Simulation summary

r2SCAN (Freysoldt) gives threefold-coordinated oxygen vacancy adjacent to Sc in HfO2 at Δμ(O) = −2.6 eV a defect relaxation energy for the first captured electron of 1.06 eV, an optical ionization energy of the first trapped electron of 2.55 eV and an E_b of 0.863 eV.